First-principles data

At the PBEsol level, rock-salt NaCl (space group Fm-3m) (on the lattice of AgCl) shows a shear modulus (Hill average) of 18.75 GPa, a Young's modulus (Hill average) of 48.36 GPa, an elastic constant C11 of 84.32 GPa, an elastic constant C12 of 15.25 GPa and an elastic constant C44 of 12.15 GPa. Experiment gives unstrained NaCl (Fm-3m) a Young's modulus of 40 GPa (polycrystal, hot forged). Experiment gives unstrained NaCl (cubic, Fm-3m) a C12 of 12.4 GPa (single crystal) and a C44 of 12.8 GPa (single crystal, 298 K, adiabatic). Experiment gives unstrained NaCl (halite, Fm-3m) a shear modulus of 15 GPa and a C11 of 49.11 GPa (single crystal, 298 K).

At the r2SCAN level, GeSiW (space group Cm, monoclinic) (uniaxial strain ∥ [001]: -0.8%) shows a computed band gap of 0.00 eV.

At the GFN1-xTB (tight binding) level, HfTi3O8 (space group C222) (+3% biaxial strain in the (100) plane, other dimensions held) shows an energy relative to the unstrained cell of 14.58 meV/atom and a mean in-plane stress, positive in tension of 6.836 GPa.

At the PBEsol level, Co2CuNi (space group R3m, rhombohedral) (ε_biax = +0.8% in the (10-10) plane) shows a strain normal to the (10-10) plane of -0.591 %.